Formula  Space group  System  Theory  Remark  Result
W-substituted beta-Ga2O3 (C2/m, Ga-site fraction 1.67%, dopant concentration 6.3×10²⁰ cm⁻³)  -  periodic neutral impurity centers of C_1h symmetry, 6 O in the first coordination shell, pristine r2SCAN lattice vectors, non-SOC calculation  LAK on r2SCAN geometries  the same calculation in HSE06 missed its lab check; dopant states pin the Fermi level, so the carrier count is an estimate  optical effective mass along a (undoped host with as many electrons in rigid bands) 0.305 m_e; optical effective mass along b (undoped host with as many electrons in rigid bands) 0.305 m_e; optical effective mass normal to a and b (undoped host with as many electrons in rigid bands) 0.295 m_e
unsupported (110) nanosheet comprising 6 cationic layers of t-HfO2 (P42/nmc)  -  H2O adsorbed on both surfaces at 4 per 26 Å² each, indexed to lattice parameters 3.6, 3.6 and 5.2 Å  one-shot HSE06 on r2SCAN+rVV10 orbitals and geometries  not checked against measurements; some molecules are loosely bound and turn easily; sensitive to the arrangement of H; the k-mesh can miss a band edge  ionisation energy (mean of both faces) 7.29 eV; electron affinity (mean of both faces) 1.12 eV; calculated band gap (counting any surface states) 6.2 eV
gaseous AsH2(OtBu)  -  name: (tert-butoxy)arsine  ωB97X-D3(BJ)  -  zero-point energy 3.891 eV
the gas-phase dissociative ionization e⁻ + CBr2I → CBrI⁺ + Br + 2 e⁻  -  -  ωB97M-V//ωB97X-D3(BJ)  not checked against measurements  thermochemical threshold energy at 0 K 10.82 eV
disordered RuO2 adlayer on Ru(0001) with surface OH coverage of 3.8 per nm² (model of native RuOx on Ru)  -  reaction O-H* + HfCl4 → O-HfCl3* + HCl at a full inhibitor layer of acetic acid (bound by AcOH + OH* → C2H3O2* + H2O; 3.8 per nm²), less one molecule per cell,, slab cell with a surface area of 1.57 nm²  r2SCAN+rVV10  not checked against measurements; one patch of a glass that a learned potential made; other bonds change too; the reference layer relaxed to a lower form  reaction energy (from the separated reactants to the separated products) -1.20 eV
interstitial H in amorphous In-Ga-Zn oxide (In:Ga:Zn = 1:4:1)  -  174-atom sample no. 8  HISS + transition-state theory with r2SCAN prefactors  a learned potential made the glass; the activation energy is too high, to judge by measurements  log10 of the defect's diffusivity in cm²/s (at 100 °C, Fermi level at the conduction band minimum, with trapping at charge -1) -24.3; log10 of the defect's diffusivity in cm²/s (at 200 °C, Fermi level at the conduction band minimum, with trapping at charge -1) -19.3; log10 of the defect's diffusivity in cm²/s (at 300 °C, Fermi level at the conduction band minimum, with trapping at charge -1) -16.0; log10 of the defect's diffusivity in cm²/s (at 400 °C, Fermi level at the conduction band minimum, with trapping at charge -1) -13.6
diamond (C)  -  Te substitutional, defect charge -1, 1 unpaired spin, with off-site relaxation of Te  GGA-PBEsol  from a small supercell, whose images affect the defect strongly  on-site force constant of Te (softest direction) 34.3 eV/Å²; on-site force constant of Te (intermediate direction) 43.4 eV/Å²; on-site force constant of Te (stiffest direction) 55.1 eV/Å²
P63mc 4H-SiC with 2.78% Al occupancy of the C sublattice (1.3×10²¹ cm⁻³)  -  periodic neutral impurity centers of 3m symmetry, pseudo-cubic site with a first shell of 4 Si, pristine r2SCAN lattice vectors, non-SOC calculation  LAK on r2SCAN geometries  not checked against measurements; another form is close in energy, and other methods may prefer it; one dopant per cell can't show mixed charge states  number of free carriers per dopant in the host's bands 0.00
Hf(NMe2)4 adsorbed on a free monolayer of MoS2  -  molecular adsorption, coverage 0.72 nm⁻²  ωB97M-V//r2SCAN+rVV10  not checked against measurements  adsorption energy (negative if bound) -0.86 eV
amorphous mixed oxide of indium, gallium and zinc in the atomic proportions 1:3:6  -  Zn atom (bonded to 3 O; 3.81 Å from the defect) at an O vacancy (charge 0; the missing O was bonded to 2 Ga and 1 Zn; nearest metals Ga at 1.3 Å, Ga at 1.7 Å, Zn at 2.3 Å, Ga at 3.1 Å and Zn at 3.1 Å)  HSE06 on r2SCAN geometries  such values missed their lab check; a learned potential made the glass  quadrupole coupling C_Q of ⁶⁷Zn 56.4 MHz
amorphous In-Ga-Zn oxide (In:Ga:Zn = 5:1:3)  -  In atom (neighbours O at 2.09, 2.10, 2.13 and 2.25 Å; H at 1.87 Å; nearest metal Ga at 2.99 Å; 1.87 Å from the defect) at an O vacancy holding two H (charge +2; as one H on metal and a hydroxyl; the missing O was bonded to 3 In and 1 Zn; nearest metals In at 2.1 Å, In at 2.1 Å, In at 2.6 Å, Zn at 2.7 Å and In at 3.6 Å)  r²SCAN  such values missed their lab check, which had only other elements; a learned potential made the glass; includes a lasting rearrangement of the glass  quadrupole coupling C_Q of ¹¹⁵In -162 MHz; field-gradient asymmetry η 0.52
clean Si(100)-p(2×2) with buckled dimers  -  N atom (bonded to 2 N) of intact adsorbed benzotriazole, at a coverage of 0.85/nm²  r2SCAN ΔSCF on r2SCAN+rVV10 geometries  its lab check passed, but had no case like this; less sure, as electrons probably drifted into a level that the hole pulls down  core-level N 1s binding energy (from the vacuum level of the adsorbate-free surface, calibrated to one measured line) 405.46 eV
orthorhombic TiSi  Pnma  substitutional Ni on the Ti site  PBEsol + defect scattering theory  not checked against measurements; only the initial slope, as a whole at.% may add far less  residual resistivity in the dilute limit (averaged over directions) 151 μΩ cm per at.%
hydroxylated (0001) slab of hexagonal La2O3 (OH coverage: 10.0 nm⁻²)  -  Si atom (in C3H9Si; bonded to 3 C, and to O of the surface) of the adsorbed product of the step O-H* + SiMe3(NMe2) → O-SiMe3* + HNMe2, at a coverage of 0.83/nm²  HSE06 ΔSCF on r2SCAN+rVV10 geometries  not checked against measurements; one of several forms of this termination; the surface is metastable, as it has a lower form; the product may have lower forms; a little less sure, as it converged slowly  core-level Si 2p3/2 binding-energy shift (relative to Si bonded to N and 3 C in gaseous SiMe3(NMe2)) -1.33 eV
N2 adsorbed on Ni(111)  -  -  r2SCAN+rVV10//rev-vdW-DF2  the same calculation in rev-vdW-DF2 missed its lab check  adsorption energy (negative if bound) -0.59 eV; formation energy (against NH3(g) and H2(g)) 1.40 eV
polar orthorhombic (Pca21) ZrO2 with Zn on 3.12% of the cation sites and compensating vacancies on 1.56% of the O sites  -  stress-free, one quasi-random Zr31ZnO63 cell, uniform polarization reversal with the polar and spacer layers swapping roles  GGA-PBEsol  the same calculation in r2SCAN+rVV10 missed its lab check; real films switch at far lower fields  intrinsic coercive field from the path's steepest slope (forward) 8.5 MV/cm; intrinsic coercive field from the path's steepest slope (backward) 6.3 MV/cm